According to HSE06, a Ga-for-In substitution (6-fold site) in brownmillerite Ba₂In₂O₅ (substituted fraction x = 1/8) (remark: doubtful: the cell isn't fully relaxed) has a substitution energy of -0.34 eV.
According to MS0, a Sn-for-In substitution (site 2 of 3) in In₅GaSb₆ [P1] (substituted fraction x = 1/15) (remark: doubtful: it includes the strain energy of another functional's geometry) has a substitution energy of 0.67 eV.